We ran DFT-PBE on Zr2TiN3 (C2/m) (-1.6% uniaxial strain along [010]) and found that its longest distance from N to its first shell of neighbours is 2.306 Å and its mean transverse strain is 0.418 %.